DFT results

When monoclinic WAlO4 (C2/m) (partner: Ni(111), face: (0 1 0)) is calculated with a learned potential, on a structure that it relaxed and DFT didn't, the work of adhesion to Ni(111) by a learned potential, on a structure that it relaxed and DFT didn't is 1.14 J/m².